Calculated properties

According to rev-vdW-DF2, AlH adsorbed on Al-terminated θ-CuAl2(001) has a shortest interfacial Al–Cu bond, adsorbate Al to surface Cu of 2.62 Å, a minimum Al-Al bond length between adsorbate and surface of 2.69 Å, a shortest interfacial H–Al bond, adsorbate H to surface Al of 1.75 Å and a r(Al–H) within the adsorbate of 1.78 Å.
At the rev-vdW-DF2 level, AlHCl2 adsorbed on Cu(111) shows a shortest interfacial Al–Cu bond, adsorbate Al to surface Cu of 2.42 Å, a shortest interfacial Cl–Cu bond, adsorbate Cl to surface Cu of 2.59 Å, a shortest interfacial H–Cu bond, adsorbate H to surface Cu of 1.62 Å, a longest Al–Cl bond in the adsorbed species of 2.19 Å and a r(Al–H) within the adsorbate of 1.79 Å.